DD-PBE0 on HSE06 geometries run on InGaZnO4 (indium gallium zinc oxide) (P2/m), substitutional manganese on the gallium site (Mn_Ga), Ga and Zn ordered in rows, charge +2, spin 1, about Cs symmetry, nucleus: O with 1 Mn at 1.67 Å and 2 Zn at 2.12 Å, 1.67 Å from the atom with the most spin finished: Fermi contact hyperfine coupling a_iso of ¹⁷O = -4.10 MHz, ¹⁷O dipolar hyperfine coupling T (A∥ = a_iso + 2T) = -13.2 MHz, ¹⁷O quadrupole coupling constant = 7.31 MHz, net spin within the atom's Voronoi cell = -0.018 electrons
harmonic transition-state theory on rev-vdW-DF2 run on bimolecular surface reaction of Al(CH3)2 and MoF6 adsorbates to Al(CH3)2F and MoF5 adsorbates on the (110) face of molybdenum (remark: this method missed its lab check on barriers; a pose with a barely broken bond is lower; only an estimate, as no saddle converged) finished: common logarithm of the rate constant of the back reaction in s⁻¹ per site, at 300 °C and unit coverages = -5.3
r2SCAN+rVV10 run on 2×1-reconstructed clean Si(001), reaction H2Se(g) → SeH* + H* (dissociative adsorption) at the two atoms of one dimer (bare Si and bare Si), 2.36 nm² slab cell finished: zero-point vibrational energy (ZPVE) correction to the reaction energy of the product relative to the separated reactants = 0.08 eV
HSE06 run on theta-Al2O3, oxygen divacancy (V_O–V_O), ground-state configuration in each charge state (remark: not checked against measurements) finished: relaxation volume in charge state +2 with the Fermi level at the valence band maximum = 1.7 Å3, relaxation volume (charge state +2, electron reservoir at the CBM) = 16.2 Å3, strain derivative of the defect formation energy, dE_f/dε, for biaxial tension in the (001) plane, q = +2, EF at the VBM = 32 meV/%, strain derivative of the defect formation energy under uniaxial tension along [100], charge state +2, Fermi level at the VBM = -10 meV/%
(RPA+rSE)@PBEsol//r2SCAN+rVV10 run on H-capped Si0.5Ge0.5(100)-(2×1) (one H per dimer atom) after uptake of 0.8 HCl per nm², reaction HCl(g) → HCl(surface, split or whole), lateral cell area of 1.23 nm² (remark: r2SCAN+rVV10 missed its lab check on metals; a rebuilt layer, which a real surface needn't reach; one random arrangement of the alloy) finished: mean energy change of the reaction on going from zero to this coverage = -1.02 eV
detailed balance with unit sticking on RPBE//rev-vdW-DF2 run on atomic I adsorbed on Si-terminated MnP-type RhSi(011) (axes b < a < c) (remark: the same calculation in rev-vdW-DF2 missed its lab check on binding energies) finished: log10(k_des/s⁻¹) at 200 °C = -6.0, log10(k_des/s⁻¹) at 300 °C = -2.5, log10(k_des/s⁻¹) at 400 °C = -0.1
ωB97M-V/SMD//B3LYP-D4 run on the fourth transition state in the aqueous cleavage of the Si-O bond of SiF3-OSi(OH)3 (a cluster model of SiO2) by H3PO4 with H3O⁺, 3 further explicit waters, etchant at 1 mol/L, its parts already together, associative path; at this point: Si-O breaks finished: Wiberg bond index (WBI) for the Si-O bond to the departing group = 0.04, central Si atomic charge (IAO) = 2.03 e, IAO partial charge of the leaving oxygen atom = -0.90 e
PBEsol on HSE06 geometries run on monoclinic HfO2 (P2_1/c), substitutional chromium on the hafnium site (Cr_Hf), charge +2, spin 1, about C1 symmetry, nucleus: Cr with 6 O at 1.65 to 2.18 Å, part of the defect and with the most spin (remark: a lower, rearranged state exists; not a gapped ground state in this method) finished: net spin within the atom's Voronoi cell = 1.024 electrons
DD-PBE0 on HSE06 geometries run on 4H-SiC, silicon self-interstitial (Si_i), 4H polytype, charge +3, spin 1/2, about C3v symmetry, nucleus: C with 4 Si at 1.87 to 1.90 Å, 4.7 Å from the atom with the most spin, mean of 3 alike (remark: this charge is never the stable one) finished: carbon-13 contact hyperfine coupling = 6.17 MHz, b(¹³C) (where A∥ = a + 2b) = 0.80 MHz, net spin within the atom's Voronoi cell = 0.008 electrons
scalar-relativistic CCSD(T) run on isolated neutral Mg–Lu diatomic system, lowest-lying state found, measured from the free-atom dissociation limit (remark: not checked against measurements) finished: interaction energy at a separation of 0.25 Å = 8130.0 eV, interaction energy at a separation of 0.3 Å = 5180.2 eV, interaction energy at a separation of 0.35 Å = 3428.1 eV, interaction energy at a separation of 0.4 Å = 2367.5 eV, interaction energy at a separation of 0.45 Å = 1689.5 eV, interaction energy at a separation of 0.5 Å = 1228.7 eV
HSE06 run on α-quartz SiO2 (P3_221), complex of substitutional arsenic on the silicon site and substitutional germanium on the silicon site (As_Si–Ge_Si), charge 0, spin 1/2, about C1 symmetry, nucleus: As with 4 O at 1.73 to 1.86 Å, part of the defect and with the most spin (remark: this charge is never the stable one; the isotropic part lacks core polarization; in a test radical the isotropic part was over 25% off the all-electron value) finished: arsenic-75 hyperfine tensor eigenvalue with the smallest absolute value = 3792 MHz, arsenic-75 hyperfine tensor eigenvalue with the middle absolute value = 3849 MHz, ⁷⁵As principal hyperfine coupling constant of largest magnitude = 4061 MHz
rev-vdW-DF2 run on CH3CHO(ads) on Ru(10-15) (remark: this method missed its lab check on binding energies) finished: ΔG_ads (harmonic approximation, 200 °C, 10 Pa) = -0.46 eV, ΔG_ads (harmonic approximation, 300 °C, 10 Pa) = -0.18 eV, ΔG_ads (harmonic approximation, 400 °C, 10 Pa) = 0.09 eV
r2SCAN run on AlN (aluminum nitride) (P6_3mc), (10-10) cleavage through a layer of interstitial H, hexagonal wurtzite, hydrogen sheet concentration 6.47 atoms per nm² or 1 for every primitive 2D cell, uncharged cell, split between atomic planes spaced 1.79 Å, each surface exposing both Al and N finished: decohesion stress at 0.25 Å opening without atomic relaxation = 33.2 GPa, decohesion stress at 0.45 Å opening without atomic relaxation = 38.1 GPa, decohesion stress at 0.65 Å opening without atomic relaxation = 35.4 GPa, decohesion stress at 0.9 Å opening without atomic relaxation = 28.5 GPa, decohesion stress at 1.4 Å opening without atomic relaxation = 14.8 GPa, decohesion stress at 2.2 Å opening without atomic relaxation = 4.37 GPa
ωB97M-V//r2SCAN+rVV10 run on InP(001) 2×2 surface under H coverage, neutral As atom on P's site, one hydrogen atom per dimer, 1.39 nm² surface cell (remark: r2SCAN+rVV10 missed its lab check) finished: segregation energy from the ninth atomic layer to the top atomic layer (a covered site) (negative if favourable) = 0.21 eV, segregation energy from the ninth atomic layer to the top atomic layer (a threefold site next to one anion) (negative if favourable) = -0.18 eV, segregation energy from the ninth atomic layer to the third atomic layer (negative if favourable) = -0.15 eV, segregation energy from the ninth atomic layer to the fifth atomic layer (negative if favourable) = -0.01 eV, segregation energy from the ninth atomic layer to the seventh atomic layer (negative if favourable) = -0.04 eV
transition-state theory on ωB97M(2)//PBE0-D3(BJ) run on gas-phase reaction GaH2(nPr) → GaH3 + propene (remark: not checked against measurements) finished: log10 of the HPL rate constant k∞ in s⁻¹ at 200 °C = -1.6, log10 of the HPL rate constant k∞ in s⁻¹ at 300 °C = 0.9, log10 of the HPL rate constant k∞ in s⁻¹ at 400 °C = 2.7
B2GP-PLYP-D3(BJ)//ωB97X-D3(BJ) run on gas-phase dissociative electron attachment e⁻ + Mo(EtCp)H2 → MoH2 + EtCp⁻ (remark: not checked against measurements) finished: thermodynamic threshold energy at 0 K = 1.94 eV
r2SCAN-D4/SMD//B3LYP-D4 with no outer waters run on the aqueous conversion of [Mn(OH)2(H2O)4]⁺ (octahedral, quintet) to [Mn(OH)2(H2O)3]⁺ (square pyramidal, quintet), balanced by liquid water (remark: not checked against measurements) finished: change in standard Gibbs free energy at 25 °C = 5.8 kJ mol⁻¹
HSE06 run on substitutional nitrogen impurity (N_O) in an amorphous oxide of Ga and Zn in the atomic ratio 2:1, first coordination shell of the O site before defect formation: Ga 1.94 Å, Zn 1.97 Å, Zn 1.98 Å, Ga 2.13 Å (remark: a learned potential made the glass; not checked against measurements, and a related check on crystals missed; the RPA puts such levels lower in energy; one site in one model) finished: charge-state transition level (1-/1+) under the CBM = 1.91 eV
ωB97X-D3(BJ) run on gaseous Zr(OH)4⁺, doublet, cation of: tetrahydroxozirconium finished: Hirshfeld atomic charge of Zr = 1.13 e, lowest Hirshfeld charge on a single hydroxo ligand = -0.11 e, maximum Hirshfeld charge among the hydroxo ligands = 0.05 e, net Hirshfeld spin population at the Zr site = -0.03, minimum hydroxo ligand spin population (Hirshfeld) = 0.00, highest Hirshfeld fragment spin population among the hydroxido ligands = 0.52
RPA+rSE@PBEsol//r2SCAN+rVV10 run on RuCp2 adsorbed on a free monolayer of MoS2, intact molecule, surface coverage 0.72 nm^-2 (remark: not checked against measurements) finished: adsorption energy (negative if bound) = -0.47 eV
optB88-vdW//rev-vdW-DF2 run on TaCl3 adsorbed on the nitrogen-terminated (10-11) face of epsilon-phase TaN (remark: the same calculation in rev-vdW-DF2 missed its lab check on binding energies) finished: ΔG_ads (harmonic approximation, 200 °C, 10 Pa) = -4.33 eV, ΔG_ads (harmonic approximation, 300 °C, 10 Pa) = -4.06 eV, ΔG_ads (harmonic approximation, 400 °C, 10 Pa) = -3.79 eV
ωB97M-V/C-PCM//B3LYP-D4 run on Si–N bond-breaking reaction between HF and Si(NHSiH3)(OH)2-NHSiH3 (silicon nitride in the cluster approximation) under aqueous conditions, 3 added explicit waters, c(etchant) = 1 mol/L, associative path instead of the lowest path located (remark: this method missed its lab check; ωB97M-V's Si-N barriers are far below those from measured etch rates) finished: largest free energy barrier at 25 °C measured from the reactants or any preceding minimum = 60.8 kJ mol⁻¹
HSE06 run on rock-salt MgO, substitutional gold on the magnesium site (Au_Mg), ground-state configuration in each charge state (remark: the supercell may bias an open shell's anisotropy; not checked against measurements) finished: minimum principal component of the elastic dipole tensor for q = 0 (positive = expansive) = 7.2 eV, median of the three elastic dipole tensor eigenvalues for the defect with charge 0 (positive when the crystal tends to expand) = 7.2 eV, maximum eigenvalue of the elastic dipole tensor Pij for q = 0 (positive = expansive) = 17.2 eV
r2SCAN+rVV10 run on amorphous porous organosilicate (SiCOH) with a 2:3 molar ratio of methyl groups to silicon (Si27C18O45H54 structural model), one He atom, transition state at a single cell's bottleneck: centre to nearest atom of the empty glass 2.55 Å, shortest guest–glass separation He···H 2.63 Å (remark: the glass is a bond-switching model) finished: highest harmonic frequency of the guest (host atoms fixed) = 100 cm-1